Simulation summary

a-InGaZnO₄, O atom (bonded to 1 In, 2 Ga and 2 Zn; 3.04 Å from the defect) at interstitial H (charge -1; as H on metal; nearest metals Zn at 1.7 Å, Ga at 1.9 Å, In at 3.0 Å, In at 3.3 Å and Zn at 3.4 Å) by DFT (r2SCAN) (remark: not checked against measurements; a learned potential made the glass; usually not the lowest form at this charge; without the cell's charged background, about 0.2 eV higher per unit of positive charge; with the core hole its sign may differ) → O 1s binding energy shift in the initial-state approximation, relative to the O mean in the pristine film -0.25 eV, O 1s BE shift (initial state only, same atom, defective minus pristine) -0.15 eV
(0001) face of α-quartz (SiO₂) carrying 9.7 geminal silanol groups per square nanometre, ordered monolayer of the silanetriol C11H26O4Si (O-H* + R-Si(OH)3 → O-Si(OH)2R* + H2O, R = 11-hydroxyundecyl) by optB88-vdW on rev-vdW-DF2 geometries (remark: this kind of calculation missed its lab check; the silanes aren't cross-linked; at one density or more, includes a rearrangement of the surface) → surface density that minimises the energy per molecule, of the two values 3.25 and 4.87 4.87 molecules/nm²
the reaction Ru(CH2CHCHCH2)* → Ru* + CH2CHCHCH2* on Ru(10-11) by harmonic transition-state theory on r2SCAN+rVV10//rev-vdW-DF2 (remark: the same calculation in rev-vdW-DF2 missed its lab check on barriers) → log10 k_f(200 °C) in s⁻¹ 9.4, log10 k_f(300 °C) in s⁻¹ 9.9, log10 k_f(400 °C) in s⁻¹ 10.3, log10 of the reverse rate constant in s⁻¹ at 300 °C, per site at unit coverages 8.1
EtOH adsorbed on Si(111), with one CH3 on each top Si atom, not dissociated, surface concentration 0.87E14 cm-2 by HSE06-D3//r2SCAN+rVV10 (remark: not checked against measurements) → E_slab+ads − E_slab − E_ads,free -0.22 eV